r2SCAN on r2SCAN+rVV10 geometries gives a surface Mo atom (bonded to 10 Mo, and to Cl of the adsorbate; level with the adsorbate-free surface's top heavy atom; one of 7 alike) beside reacted NbCl5 (split into Cl2Nb (on Mo) and 3 × Cl (on Mo)) on pristine Mo(110) (adsorbate coverage of 0.89 per nm²) (remark: other products may be lower) an initial-state Bader charge of Mo (no core hole) of 0.14 e, a q_Bader(Mo) with the core hole (hole charge included) of -0.29 e and a range of initial-state Mo 3d5/2 core-level shifts among like atoms (max − min) of 0.12 eV.